Calculated properties

r2SCAN+rVV10 run on NiPd2Ta in I4/mmm finished: enthalpy of formation = -0.40 eV atom⁻¹